Calculated properties

hydroxyl-covered monoclinic ZrO2(-111) with a bridging OH density of 4.5 × 10¹⁴ cm⁻², Zr atom (in C2H6NZr; bonded to N, and to 4 O of the surface) of the adsorbed product of the step O-H* + (O)2Zr(NMe2)2* → (O)3Zr(NMe2)* + HNMe2 (earlier: Zr(NMe2)4 binds at O-H and loses NMe2 as HNMe2, then the grafted group loses NMe2 as HNMe2 to another O-H), 0.75 nm⁻² coverage | HSE06 ΔSCF on r²SCAN+rVV10 geometries (remark: its lab check passed, but had no case like this; the product may have lower forms; less sure for a transition metal in a compound) | Zr 3d5/2 binding energy shift relative to the substrate peak -1.16 eV